First-principles data

- low-density amorphous structure of InGaZnO4 at 5.53 grams per cubic centimetre, O atom (neighbours Ga at 1.84 Å (which has 4 O), Zn at 1.98 Å (4 O), Zn at 1.99 Å (4 O), In at 2.28 Å (6 O)), pristine structure from quench run 8, 1 eV line broadening, absolute energy scale set by the measured peak of ZnO: r²SCAN with a full core hole (remark: such values missed their lab check; a learned potential made the glass) O K-edge absorption onset at a cross section of 0.25 Mb 532.40 eV, absorption-weighted mean photon energy ⟨E⟩ at the O K edge from 528 to 548 eV 538.59 eV, O K-edge XANES peak energy (peak 1 of 3) 534.5 eV, O K-edge XAS peak position (peak 2 of 3) 538.3 eV, O K-edge XANES peak position (peak 3 of 3) 543.8 eV